With PBEsol ΔSCF on r²SCAN+rVV10 geometries, we obtain for a C atom (in C9H24N3O3Zr; bonded to 3 H and N; one of 3 alike) of the adsorbed product of the step O-Zr(NEtMe)3* + O3 → O-Zr(NEtMe)2(NMeCHMe-OOOH)* (earlier: Zr(NEtMe)4 binds at O-H and loses NEtMe as HNEtMe) on low-cristobalite SiO2 (101) facet terminated by single silanols at 4.9/nm² (coverage 0.61 per nm²) (remark: its lab check passed, but had no case like this; the product may have lower forms) a C 1s core-level binding energy (CLBE, from the surface's pre-adsorption vacuum level, aligned to one measured peak) of 290.66 eV.